We ran PBE+D3(BJ) on an isolated sheet of trigonal WSSe [P-3m1, No. 164] (1 layer) (remark: doubtful) and found that its IP is 5.73 eV.
When the (11-20) surface of rhombohedral InAlO3 [R3c, No. 161] (10.2 Å film) is calculated with DFT-LDA, the IP is 6.88 eV.